Mn$_3$Ca$_2$As$_2$O$_2$ (I$\bar{4}$m2) by r²SCAN → net magnetic moment μ 0.50 μ_B/atom
HgMnMg$_2$Te$_4$ (P3m1) by PBEsol (remark: not the ground state) → net magnetic moment μ 0.62 μ_B/atom